## am-HfO2 with a surface OH concentration of 6.7 per nm², C atom (bonded to 3 H and C; the lower in binding energy of 2 such) of intact adsorbed iPrOH, surface coverage 0.84 nm⁻²
r2SCAN+rVV10 results
remark: one small patch, and a learned potential made the glass
interatomic distance between bonded C and H atoms: 1.09 Å
d_C-C: 1.51 Å
z coordinate relative to the highest non-hydrogen atom of the slab without adsorbate: -0.3 Å

## am-SiO2 with a surface OH concentration of 4.1 per nm², C atom (in C4H8O; bonded to 2 H and 2 C; C-C 1.52 Å) of reacted butanal (inserted into a surface Si-O bond), surface coverage 0.69 nm⁻²
r2SCAN+rVV10 results
remark: one small patch, and a learned potential made the glass; the surface is metastable, as it has a lower form; other products may be lower
interatomic distance between bonded C and H atoms: 1.09 Å
z coordinate relative to the highest non-hydrogen atom of the slab without adsorbate: 0.7 Å

## clean TiN(100) slab, C atom (bonded to H and 2 C, and to Ti of the surface) of intact adsorbed (benzene)(1,3-cyclohexadiene)ruthenium, surface coverage 0.86 nm⁻²
r2SCAN+rVV10 results
remark: partly dissociated, with a bond stretched by over 18%
interatomic distance between bonded C and H atoms: 1.09 Å
shortest C–C bond: 1.37 Å
C-C bond length (max): 1.44 Å
interatomic distance of the C-Ti bond (adsorbate to substrate): 2.56 Å
z coordinate relative to the highest non-hydrogen atom of the slab without adsorbate: 2.4 Å

## bare AlN(10-10), C atom (bonded to H, O and 2 C) of intact adsorbed iPrOH, coverage 1.08 per nm²
r2SCAN+rVV10 results
remark: at best metastable, as a reacted form is lower
interatomic distance between bonded C and H atoms: 1.09 Å
interatomic distance between bonded C and O atoms: 1.48 Å
d_C-C: 1.51 Å
z coordinate relative to the highest non-hydrogen atom of the slab without adsorbate: 2.8 Å

## adsorbate-free Mo (110) facet, C atom (bonded to 3 H and Si; one of 3 alike) of intact adsorbed SiMe3(OMe), surface coverage 0.89 nm⁻²
r2SCAN+rVV10 results
interatomic distance between bonded C and H atoms: 1.09 Å
interatomic distance between bonded C and Si atoms: 1.86 Å
z coordinate relative to the highest non-hydrogen atom of the slab without adsorbate: 5.0 Å

## bare Si(100) in the p(2×2) buckled-dimer reconstruction, C atom (in C2H5; bonded to 3 H and C) of reacted GaEt3 (split into C4H10Ga (on Si) and C2H5 (on Si)), surface coverage 0.85 nm⁻²
r2SCAN+rVV10 results
remark: other products may be lower
interatomic distance between bonded C and H atoms: 1.09 Å
d_C-C: 1.53 Å
z coordinate relative to the highest non-hydrogen atom of the slab without adsorbate: 1.5 Å

## clean α-Al2O3(0001) surface, C atom (in C9H24HfN3; bonded to 3 H and C; 2.9 Å above the adsorbate-free surface's top heavy atom) of the adsorbed product of the step Hf(NEtMe)4 → Hf(NEtMe)3* + NEtMe*, surface coverage 0.73 nm⁻²
r2SCAN+rVV10 results
remark: the product may have lower forms
interatomic distance between bonded C and H atoms: 1.09 Å
d_C-C: 1.52 Å

## Ru(0001) with a quarter monolayer of atomic oxygen adsorbed at hcp hollows in a (2×2) arrangement, C atom (bonded to 2 H and O, and to Ru of the surface) of intact adsorbed HCHO, surface coverage 0.99 nm⁻²
r2SCAN+rVV10 results
interatomic distance between bonded C and H atoms: 1.09 Å
interatomic distance between bonded C and O atoms: 1.41 Å
interatomic distance of the C-Ru bond (adsorbate to substrate): 2.13 Å
z coordinate relative to the highest non-hydrogen atom of the slab without adsorbate: 0.8 Å